{"compound": "beta-Ga2O3", "space_group": "C2/m", "system": "S on O's site next to interstitial O, charge 0, at a 3-fold site of O, Cs symmetry", "method": "r²SCAN", "O–S bond length at the defect [Å]": 1.549, "total magnetic moment (spin contribution) [Bohr magnetons]": 0}
{"compound": "CHCHC* ⟶ CHC* + CH* on Ru/Si-terminated RuSi(110) with the CsCl structure and an Si areal density of 14.4 per nm²", "system": "0.97 nm² surface supercell", "method": "RPBE//rev-vdW-DF2", "remark": "the surface itself rearranges; an adsorbed state may be short-lived; the barrier may be far too high, as the path may not begin at the reactant's lowest pose; the products may have a lower form, or attract", "reverse activation energy relative to the separately adsorbed products [eV]": 1.93}